First-principles data

Task: estimate the PBEsol result for S diffusion along the Σ7 (21-30)[0001] symmetric tilt grain boundary in hcp Ru (remark: the same calculation in r2SCAN missed its lab check).
Answer: migration barrier of the pair of substitutional S and a vacancy on Ru sites (along [0001]) 1.90 eV, migration barrier of the pair of substitutional S and a vacancy on Ru sites (along [4-510]) 3.19 eV and migration barrier of the S interstitial or interstitialcy (along [0001]) 1.13 eV